{"compound": "clean monoclinic HfO2(001) surface", "system": "surface Hf atom (bonded to 6 O, and to F of the adsorbate; 1.2 Å below the adsorbate-free surface's top heavy atom) beside intact adsorbed BF3, coverage 0.95 per nm²", "method": "r²SCAN ΔSCF on r²SCAN+rVV10 geometries", "remark": "its lab check passed, but had no case like this; the surface is metastable, as it has a lower form; partly dissociated, with a bond stretched by over 18%; at best metastable, as a reacted form is lower; a bond of the surface opens; less sure for a transition metal in a compound", "Hf 4f7/2 chemical shift referenced to the substrate's own Hf 4f7/2 line [eV]": 0.17, "initial-state contribution to the substrate-referenced hafnium 4f7/2 binding-energy shift [eV]": -0.04, "relaxation contribution to the Hf 4f7/2 chemical shift with respect to the substrate peak [eV]": 0.21}